InBr (111)/hexagonal MoTe2 (0001) interface; r2SCAN+rVV10; work of separation (WoS) 0.329 J m-2; shortest distance across the interface 3.42 angstrom; interface dipole barrier 0.0336 eV
NdTe (100)/WSe2 (0001) interface; r2SCAN+rVV10; shortest distance across the interface 3.33 angstrom; interface dipole barrier -0.958 eV
Fm-3m MgSe(100) on R-3m CaUO4(01-12); r2SCAN+rVV10 with HSE06 band edges; valence band offset of the film with respect to the substrate 2.54 eV; conduction band offset of the film with respect to the substrate 1.49 eV
V2GaC (0001) contact to BeS (110); r2SCAN+rVV10 with HSE06 band edges (remark: this method failed a lab check: a barrier's change between two metals on one substrate); n-type barrier height 1.19 eV; p-type barrier height 2.89 eV